Computed values

RPBE ΔSCF on r²SCAN+rVV10 geometries run on Ir(111) with a quarter monolayer of O adsorbed at fcc hollows in a (2×2) pattern, surface Ir atom (bonded to 9 Ir, and to N of the adsorbate; 1.0 Å below the adsorbate-free surface's top heavy atom; one of 2 alike) beside intact adsorbed Sn(NMe2)4, surface coverage 0.98 nm⁻² (remark: its lab check passed, but had no case like this; partly dissociated, with a bond stretched by over 18%) finished: iridium 4f7/2 electron binding energy below the Fermi level after calibration against a single experimental peak = 60.46 eV, XPS chemical shift of Ir 4f7/2 from the substrate component = -0.35 eV